121Sb Mössbauer spectroscopy of NbSbTe4 (Cmc2_1) was studied in r²SCAN+rVV10, where its isomer shift against InSb (Sb) equals -3.02 mm/s, its quadrupole coupling (Sb) equals -4.98 mm/s, its field gradient Vzz (Sb) equals 11.4 ×10²¹ V/m² and its field gradient's asymmetry (Sb) equals 0.85.
Within r²SCAN+U, C2LiMnO6 (P-1) is found to have a quadrupole coupling size (Mn) of 33.5 MHz, a highest NQR line (Mn) of 10.0 MHz, a field gradient Vzz (C) of 2.88 ×10²¹ V/m² and a field gradient's asymmetry (C) of 0.31.
lanthanum aluminate (I4/mcm) was studied in r²SCAN shifted to the HSE06 gap, where its onset of direct absorption at 1 per μm equals 5.90 eV, its calculated onset above band gap equals 0.97 eV, its onset of direct absorption at 10 per μm equals 6.09 eV, its direct absorption at 589 nm equals 0.00 per μm and its efficiency of an ideal solar cell 0.5 μm thick by direct absorption equals 0.0 %.
Within r²SCAN+rVV10, Br2Cl2Ga2Pb (C2/m) is found to have an electrons per atom (filled shells, Pb 6s) of 2.0, a band centre from the valence band top (filled shells, Pb 6s) of -6.85 eV, an electrons per atom (filled shells, Pb 6p) of 1.3, an electrons per atom (filled shells, Ga 4s) of 1.9, a band centre from the valence band top (filled shells, Ga 4s) of -3.06 eV and an electrons per atom (filled shells, Ga 4p) of 0.9.
FeHf2Zn (P4/mmm) was studied in r2SCAN, where its plasma frequency equals 3.84 eV, its rms Fermi velocity equals 4.06 ×10⁵ m/s, its resistivity times mean free path equals 14.9 ×10⁻¹⁶ Ω m², its lowest plasma frequency equals 3.43 eV, its highest plasma frequency equals 4.03 eV and its resistivity times mean free path along best axis equals 13.7 ×10⁻¹⁶ Ω m².
La3Ni2O8Sr (Amm2) was studied in r²SCAN+U, where its hole mass (along b) equals 0.28 m_e, its hole mass (along a) equals 2.0 m_e and its hole mass (along c) equals 4.2 m_e.
Within r²SCAN+rVV10, WMoTeSeS2 (P3m1) is found to have a colour CIELAB (L*) of 69, a colour CIELAB (a*) of 1, a colour CIELAB (b*) of -4 and a colour CIELAB (C*) of 4.
alpha-RbN3 (I4/mcm) was studied in r2SCAN, where its electron effective mass equals 1.20 electron masses.
Within r2SCAN, AgPtSr2 (Amm2) is found to have an interband ε2 (3 eV) of 7.3 and an interband ε2 (5 eV) of 3.0.
CrO6RuSn (P4_2nm) was studied in r²SCAN+U, where its shear modulus equals 96.0 GPa, its Young's modulus equals 251 GPa, its Poisson ratio equals 0.31, its density equals 6.22 g/cm³, its hydrostatic bulk modulus equals 216 GPa and its universal anisotropy index equals 2.9.
Within r2SCAN, Ag2Ga5 (C2/m) is found to have a plasma frequency of 7.62 eV, a rms Fermi velocity of 10.8 ×10⁵ m/s, a resistivity times mean free path of 9.66 ×10⁻¹⁶ Ω m², a lowest plasma frequency of 7.31 eV, a highest plasma frequency of 7.99 eV and a resistivity times mean free path along best axis of 9.00 ×10⁻¹⁶ Ω m².
AtBaBiSr (R3m) was studied in r²SCAN+rVV10, where its field gradient Vzz (Ba) equals 3.14 ×10²¹ V/m², its field gradient's asymmetry (Ba) equals 0.00, its quadrupole coupling size (Ba) equals 17.9 MHz, its highest NQR line (Ba) equals 8.96 MHz, its field gradient Vzz (Sr) equals 3.37 ×10²¹ V/m² and its field gradient's asymmetry (Sr) equals 0.00.